Computed values

Task: estimate the PET-OMat-S (machine-learned potential) result for AlNi2Nb8Si in P422 (remark: without LO-TO splitting).
Answer: top zone-centre optical mode 462 cm⁻¹

Task: estimate the MACE-MPA-0 (machine-learned potential) result for Mg4OSe3 in R3m (remark: without LO-TO splitting).
Answer: top zone-centre optical mode 533 cm⁻¹

Task: estimate the PET-OMAD-S (machine-learned potential) result for Ga2NP in R3m (remark: without LO-TO splitting).
Answer: top zone-centre optical mode 561 cm⁻¹

Task: estimate the PBE result for NiSi2 (nickel disilicide) in Fm-3m (biaxially strained by +3% in the (001) plane) (remark: without LO-TO splitting).
Answer: top zone-centre optical mode 356 cm⁻¹